palmierite-type Nb2Ba3O8; G₀W₀@r2SCAN; minimum direct band gap Eg (G0W0 on r2SCAN): 6.80 eV; r2SCAN-based G0W0 direct–fundamental gap difference: 0.09 eV
α-GaLiO2; G₀W₀@r2SCAN; minimum direct band gap Eg (G0W0 on r2SCAN): 7.09 eV; r2SCAN-based G0W0 direct–fundamental gap difference: 0.22 eV; vs lab value: GaLiO2 (orthorhombic, Pna21): band gap = 5.6 eV
monoclinic BaBiO3 (space group C2/m); G₀W₀@r2SCAN; minimum direct band gap Eg (G0W0 on r2SCAN): 1.84 eV; r2SCAN-based G0W0 direct–fundamental gap difference: 1.04 eV